Calculated properties

With r2SCAN+rVV10, we obtain for zinc blende Zn0.67Mg0.33O with Al on 12.5% of the cation sites and compensating vacancies on 6.25% of the cation sites (stress-free, one quasi-random Zn23Mg16Al6O48 cell) a mean Bader charge of Zn of 1.27 e, a mean Bader charge of Mg of 1.73 e, a mean Bader charge of Al of 2.56 e and a mean Bader charge of O of -1.51 e.
With r2SCAN+rVV10, we obtain for h-BN-like ZnO with 25% Be substitution on the cation sublattice, layers constrained to be planar (clamped to the wurtzite phase's (0001) plane at +3% biaxial strain, one quasi-random Zn36Be12O48 cell) a mean Bader charge of Zn of 1.31 e, a mean Bader charge of Be of 1.76 e and a mean Bader charge of O of -1.42 e.
Calculations on Cd-substituted wurtzite ZnO (8.33% cation-site substitution) ((0001) film at -1% biaxial strain, one quasi-random Zn44Cd4O48 cell) with r2SCAN+rVV10 yield a mean Bader charge of Zn of 1.29 e, a mean Bader charge of Cd of 1.21 e and a mean Bader charge of O of -1.28 e.
Calculations on h-BN-like ZnS with 25% Cd substitution on the cation sublattice, layers constrained to be planar (stress-free, one quasi-random Zn36Cd12S48 cell) with r2SCAN+rVV10 yield a mean Bader charge of Zn of 1.00 e, a mean Bader charge of Cd of 0.98 e and a mean Bader charge of S of -1.00 e.
Calculations on wurtzite ZnO with Na on 8.33% of the cation sites and Sc on 8.33% of the cation sites (stress-free, one quasi-random Zn40Na4Sc4O48 cell) with r2SCAN+rVV10 yield a mean Bader charge of Zn of 1.28 e, a mean Bader charge of Na of 0.86 e, a mean Bader charge of Sc of 2.03 e and a mean Bader charge of O of -1.31 e.